Simulation summary

A neutral native Ni interstitial (Niᵢ) in trigonal Ni₂AuInSb in P3m1, trigonal (45-atom supercell, referenced to the pure elements) was studied in LDA (remark: doubtful: it includes the strain energy of another functional's geometry), where its ΔE_f equals -0.07 eV. A two-dimensional structure of rhombohedral LaH₂I in R3̄m, rhombohedral (1-layer) was studied in HSE06+D3, where its thickness between the outermost atoms equals 7.874 Å and its lattice constant a equals 4.089 Å. Within PET-OMAD-S (machine-learned potential), tetragonal MgHfPt₂As₂ in I4̄2d, tetragonal is found to have a heat of formation of -0.77 eV per atom. SrCaCu2As2 in P-3m1 was studied in PBEsol, where its stiffness matrix element C33 equals 84.91 GPa, its stiffness matrix element C44 equals 39.74 GPa, its polycrystalline Poisson's ratio ν (Hill average) equals 0.221, its polycrystalline P-wave velocity equals 4.870 km s⁻¹, its isotropic aggregate V_S equals 2.915 km s⁻¹ and its elastic-constant Debye temperature T_D equals 351.3 K. Within HISS, orthorhombic Cs₂Ni₃S₄ (110) in Fmmm, orthorhombic (7.6 Å slab) is found to have a maximum local spin moment of 0.816 μ_B. triclinic Ti₅Mo in P1̄, triclinic was studied in LDA, where its mean density of states in a window of roughly ±0.2 eV centred on E_F equals 1.283 states/eV per atom. Within PBEsol, cubic Mg₂Rh₆C in Fm3̄m, cubic is found to have a bulk modulus K of 216 GPa. A neutral native Tl interstitial (Tlᵢ) in rhombohedral RbTlC₂O₆ in R3̄, rhombohedral (30-atom supercell, referenced to the pure elements) was studied in PBEsol, where its ΔE_f equals 1.25 eV. Within HSE06, monoclinic Na₆H₂ClF₃ in Cm, monoclinic is found to have a calculated energy gap of 4.73 eV. Neutral antisite Mo on the S sublattice (Mo_S) (site 6 of 7) in trigonal TiMo₃S₇Te in P3m1, trigonal (supercell size: 36 atoms) was studied in LDA, where its mean density of states in a window of roughly ±0.4 eV centred on E_F equals 0.447 states/eV per atom. Neutral antisite Se on the As sublattice (Se_As) in monoclinic Ba₄AsSe₂ in P2₁/m, monoclinic (supercell size: 28 atoms) was studied in HSE06, where its mean density of states in a window of roughly ±0.4 eV centred on E_F equals 0.528 states/eV per atom. Within HSE06, orthorhombic BaCu₂Ga₅ (010) in Immm, orthorhombic (7.1 Å slab) (remark: doubtful: it includes the strain energy of another functional's geometry) is found to have a surface energy γ of 0.92 J/m2. Within r2SCAN, monoclinic TiCrP₈ in C2, monoclinic (remark: doubtful) is found to have a V/N of 16.3 A^3/atom. Within HSE06, monoclinic Mg₂ZnCdS₄ in Cm, monoclinic is found to have an average electron effective mass of 0.23 m_0. A slab cut parallel to the (010) plane of K₂N₂Cl (~8 Å thick, indexed on the ordered crystal's axes) was studied in r2SCAN, where its mean density of states in a window of roughly ±0.2 eV centred on E_F equals 0.619 states/eV per atom. As measured, bulk Ag2S (low-temperature monoclinic, P21/c) has a band gap of 1.0 eV (298 K). Within HSE06, the (001) surface plane of orthorhombic Ag₂S (silver sulfide) in P2₁2₁2₁, orthorhombic (7.1 Å slab) is found to have a calculated min. direct gap of 1.374 eV. cubic MoCoSi (110) in F4̄3m, cubic (7.8 Å slab) was studied in PET-OMat-S (machine-learned potential), where its surface energy γ equals 1.89 J/m2. Ta2Mo2CN in P-3m1 was studied in HSE03+SOC, where its mean density of states in a window of roughly ±0.2 eV centred on E_F equals 0.480 states/eV per atom. Within r2SCAN, the (100) surface plane of orthorhombic NaCuF₃ (sodium copper trifluoride) in Pnma, orthorhombic (11.1 Å slab) is found to have an ionization energy of 6.63 eV. The (110) surface of CaLa2Pt2PdSn3 in Amm2 (7.9 Å film) was studied in HISS (remark: doubtful: it includes the strain energy of another functional's geometry), where its surface energy γ equals 1.16 J/m2. Within LDA, the (100) surface of YVGe in P4/nmm (5.8 Å film) (remark: doubtful) is found to have a work function of 3.81 eV. Within LDA, tetragonal BaZrN₂ (100) in P4/nmm, tetragonal (6.2 Å slab) is found to have an ionization energy of 3.00 eV. Within r²SCAN+D3(BJ), monoclinic NbSn₃S₈ in P2/m, monoclinic is found to have an avg. interlayer spacing of 5.880 Å. Within r2SCAN, B at the C position (B_C) in trigonal Ti₃ZnCN in P3̄m1, trigonal (1 in every 8 substituted) is found to have a substitution energy E_sub of 1.55 eV. Within MGGAC, hexagonal Au₂Ga₂Sb (0001) in P6₃/mmc, hexagonal (12.8 Å slab) is found to have a mean density of states in a window of roughly ±0.2 eV centred on E_F of 0.327 states/eV per atom. Within LDA, Zr2RuGa8 in P4/mmm is found to have a mean density of states in a window of roughly ±0.4 eV centred on E_F of 0.374 states/eV per atom. W substituting for V (site 1 of 4) in V2O3F3 in P1 (1 in 12) was studied in PBEsol, where its substitution energy E_sub equals 0.94 eV. Cl at the C position (Cl_C) in cubic AgBC₄N₄ (silver tetracyanoborate) in P4̄3m, cubic (x_Cl = 6.25%) was studied in HSE06 (remark: doubtful), where its calculated energy gap between occupied and unoccupied states equals 1.871 eV and its maximum local spin moment equals 1.060 μ_B. A neutral vacancy on the Fe sublattice (V_Fe) (12-fold site) in hexagonal ZrFe₆P₄ in P6̄m2, hexagonal (33-atom supercell, referenced to the pure elements) was studied in r²SCAN-L (remark: doubtful: it includes the strain energy of another functional's geometry), where its ΔE_f equals 0.84 eV. Pb substituting for Ga in Y3GaS6 in Cmc21 (1 in 4) was studied in LDA, where its cell spin magnetic moment equals 0.999 μ_B and its maximum local spin moment equals 0.272 μ_B. A neutral vacancy on the Si sublattice (V_Si) in hexagonal La₂Cu₃Si in P6₃/mmc, hexagonal (supercell size: 36 atoms) was studied in SOGGA, where its mean density of states in a window of roughly ±0.4 eV centred on E_F equals 0.504 states/eV per atom. The (101) surface of CaCo2As2 in I4/mmm (11.0 Å film) was studied in vdW-DF-cx, where its mean density of states in a window of roughly ±0.2 eV centred on E_F equals 0.705 states/eV per atom, its electron spin polarization in an energy window around E_F equals 7.14 % and its maximum local spin moment equals 0.175 μ_B.